Simulation summary

Calculations on Cd3SeTe2 (P-3m1, trigonal) with DFT-PBEsol (remark: doubtful: it includes the strain energy of another functional's geometry) yield an energy of formation of -0.29 eV/atom.

Calculations on Ga7SbAs8 (Pm) with DFT-PBEsol yield an energy of formation of -0.18 eV/atom.

Calculations on Ta2CN (Imm2) with PET-OMat-S (machine-learned potential) yield an energy of formation of -0.80 eV/atom.

Calculations on Zr2TiMoN4 (I-4m2, tetragonal) with PET-OMAD-S (machine-learned potential) yield an energy of formation of -1.52 eV/atom.

With PET-OMAD-S (machine-learned potential), we obtain for In4BAsSb4 (R-3m, rhombohedral) an energy of formation of 0.22 eV/atom.

With DFT-PBEsol, we obtain for CaLa2Se4 (I-42d, tetragonal) an energy of formation of -2.05 eV/atom.

Calculations on Y5Si3H (P63/mcm, hexagonal) with DFT-PBE yield an energy of formation of -0.74 eV/atom.

With r2SCAN+rVV10, we obtain for ordered Hf0.25Ti0.75Si2 (Amm2, orthorhombic) (remark: doubtful: it includes the strain energy of another functional's geometry) an energy of formation of -0.57 eV/atom.

With DFT (r2SCAN), we obtain for ψ-Au3In2 (remark: doubtful: it includes the strain energy of another functional's geometry) an energy of formation of -0.21 eV/atom.

Calculations on HfWSiGe (Pmmm, orthorhombic) with WC yield an energy of formation of -0.12 eV/atom.

Calculations on CrSe2 (Pa-3) with DFT (LDA) (remark: doubtful: it includes the strain energy of another functional's geometry) yield an energy of formation of -0.33 eV/atom.

With DFT-PBE, we obtain for AgInCl2 (R-3m, rhombohedral) (remark: doubtful: it includes the strain energy of another functional's geometry) an energy of formation of -0.62 eV/atom.

With DFT-PBE, we obtain for SmCo4B4 (P42/n, tetragonal) an energy of formation of -0.49 eV/atom.

With SevenNet-0 (machine-learned potential), we obtain for Ni3Sn3Bi (Cm, monoclinic) an energy of formation of -0.19 eV/atom.

With PET-MAD-S 1.6 (machine-learned potential), we obtain for K2FCl (P4/mmm) an energy of formation of -2.50 eV/atom.

With DFT-PBEsol, we obtain for GaAsP2Se6 (P21, monoclinic) an energy of formation of -0.07 eV/atom.

Calculations on MgMnSeTe (Pmm2, orthorhombic) with DFT-PBEsol (remark: not the ground state) yield an energy of formation of -0.52 eV/atom.

Calculations on NbSiC2 (P63mc, hexagonal) with DFT-PBEsol (remark: doubtful: it includes the strain energy of another functional's geometry) yield an energy of formation of 0.13 eV/atom.

With AM05, we obtain for δ1-molybdenum mononitride (remark: doubtful: it includes the strain energy of another functional's geometry) an energy of formation of -0.63 eV/atom. Experiment gives MoN (phase not stated) a formation enthalpy of -70 kJ/mol.

Calculations on BaPbTi2O6 (P4/mmm) with DFT (r2SCAN) yield an energy of formation of -2.96 eV/atom.

Calculations on CdGeNBi (P3m1, trigonal) with DFT-PBEsol yield an energy of formation of 0.37 eV/atom.

With MS2, we obtain for Ta2MoC3 (P-3m1, trigonal) (remark: doubtful: it includes the strain energy of another functional's geometry) an energy of formation of -0.30 eV/atom.

Calculations on B2NAs (P-6m2) with optB88-vdW yield an energy of formation of 0.64 eV/atom.

With DFT (r2SCAN), we obtain for TaZrC2 (P4/mmm) an energy of formation of -0.90 eV/atom.